Simulation summary

- LuAlB2O6 (No. 148), +2.4% (0001) biaxial strain, out-of-plane dimension fixed: PBEsol energy at which optical absorption first reaches 10 per micrometre 6.025 eV, reflectance (589 nm) 9.730 %, refractive index at 589 nm 1.907, k (589 nm) 0.000, refractive index at 193 nm 2.632, k (193 nm) 0.322
- V4Pd (No. 69), under an applied pressure of 12 GPa: r2SCAN cell volume per atom 13 Å3/atom
- orthorhombic CsPbBr3, -0.8% strain applied along the [010] axis: HSE06 calculated bandgap energy 3.8 eV
- Nb2CrSi6 (No. 21): PBEsol density of electronic states g(E) within roughly 0.2 eV on either side of the Fermi level 0.420 states/eV per atom